DFT results

Hf2MnCo in I4mm, no. 107; RPBE; computed band-gap energy 0.00 eV
ThTiB4 in Cmmm, no. 65; WC; computed band-gap energy 0.00 eV
InAlSb2 in P-4m2; GW (G₀W₀@PBE); computed band-gap energy 0.87 eV
Sc3AuN in Pm-3m, no. 221; GGA-PBEsol; computed band-gap energy 0.00 eV
Sr2SnTiO6 in Pmm2, no. 25; PW91; computed band-gap energy 1.96 eV
Al6P3AsSb2 in Pm, no. 6; r²SCAN+rVV10; computed band-gap energy 0.90 eV
NaGaSe2 in I4/mcm, no. 140; GW (G₀W₀@PBE); computed band-gap energy 2.71 eV
SnWSe4 in P-6m2, no. 187, on the lattice of SnWS4; DFT-LDA; computed band-gap energy 0.00 eV
Cu3SbTe4 in R3m, no. 160, at 1.5 GPa; PBE+D3(BJ); computed band-gap energy 0.00 eV
Mg2Ti3O8 in P6_3mc, no. 186; PBE0; computed band-gap energy 5.01 eV
BiOCl in P4/nmm, no. 129, on the lattice of YOCl; HSE06@PBE; computed band-gap energy 3.66 eV [experiment: unstrained BiOCl (P4/nmm): band gap = 3.2 eV (indirect)]
Mn2AsCl in P4mm, no. 99; RPBE; computed band-gap energy 0.00 eV